Computed values

* NaSe₂ (I-42d), Bi substitutional on Se (Bi_Se) (4-fold site), 1 in 32: DFT (LDA) (remark: doubtful: it includes the strain energy of another functional's geometry) substitution energy 1.00 eV
* wurtz-stannite Ag₂CdGeS₄, W substitutional on Ag (W_Ag), 1 in 8: DFT (LDA) (remark: doubtful: it includes the strain energy of another functional's geometry) substitution energy 2.28 eV
* Hf₃Si₂ (P4/mbm), Cd substitutional on Hf (Cd_Hf) (6-fold site), 1 in 18: DFT-PBEsol substitution energy 2.99 eV
* corundum-type O₃Ti₂ (R-3c), Ge substitutional on Ti (Ge_Ti), 1 in 16: SevenNet-0 (machine-learned potential) substitution energy 4.32 eV